Simulation summary

| Crystal | Symmetry | System | Theory | Remark | Overall reaction energy per removed atom [eV] |
|---|---|---|---|---|---|
| periodic bulk crystal of Al$_2$O$_3$ | R-3c | etch reaction 1/2 Al2O3(s) + 3 HCl(g) + 2 NH3(g) → AlCl3(NH3)2(g) + 1.5 H2O(g) | HSE06-D3(BJ)//r²SCAN+rVV10 | only r2SCAN+rVV10 has a lab check's verdict | -1.08 |
| α-AlF$_3$ (11-20) | - | reaction Al* + 3 F* + NH3(g) → Al vacancy + AlF3(NH3)(g) at a top Al atom (originally bonded to 5 F), 1.39 nm² cell | RPBE//r²SCAN+rVV10 | not checked against measurements | 0.74 |
| ZrO$_2$(-111) (monoclinic, fluorinated surface, 18.0 F/nm²) | - | reaction Zr* + 4 F* + PMe3(g) → Zr vacancy + ZrF4(PMe3)(g) at a top Zr atom (originally bonded to already come out onto the surface, 6.4 Å from its site, and has 6 F), in a rebuilt form of the surface, 1.33 nm² cell | ωB97M-V//r²SCAN+rVV10 | not checked against measurements; the surface has many rebuilt forms, and lower ones may exist; the surface is metastable, as it has a lower form | 1.67 |
| periodic bulk crystal of MgCl$_2$ | R-3m | etch reaction MgCl2(s) + 2 NH3(g) → Mg(NH2)2(g) + 2 HCl(g) | RPBE//r²SCAN+rVV10 | only r2SCAN+rVV10 has a lab check's verdict | 4.50 |
| NiCl2(10-14) | - | reaction Ni* + 2 Cl* + dmpe(g) → Ni vacancy + NiCl2(dmpe)(g) (dmpe = 1,2-bis(dimethylphosphino)ethane) at a top Ni atom (originally bonded to 5 Cl), 1.44 nm² cell | r²SCAN+rVV10 | not checked against measurements; another spin state is close in energy | 0.28 |
| periodic bulk crystal of In$_2$O$_3$ | Ia-3 | etch reaction 1/2 In2O3(s) + 3 HCl(g) + DME(g) → InCl3(DME)(g) + 1.5 H2O(g) (DME = 1,2-dimethoxyethane) | HSE06-D3(BJ)//r²SCAN+rVV10 | only r2SCAN+rVV10 has a lab check's verdict; the last uptake includes an O atom's return to its site | -1.45 |
| fluorinated β-Ga$_2$O$_3$ (010) surface with an F coverage of 11.6 nm⁻² | - | reaction Ga* + 3 F* + PEt3(g) → Ga vacancy + GaF3(PEt3)(g) at a top Ga atom (originally bonded to 3 F and 2 O), 1.37 nm² cell | rev-vdW-DF2//r²SCAN+rVV10 | not checked against measurements; the surface is metastable, as it has a lower form | 2.20 |
| periodic bulk crystal of ZnO | P63mc | etch reaction ZnO(s) + 2 HCl(g) + DME(g) → ZnCl2(DME)(g) + H2O(g) (DME = 1,2-dimethoxyethane) | HSE06-D3(BJ)//r²SCAN+rVV10 | only r2SCAN+rVV10 has a lab check's verdict | -1.06 |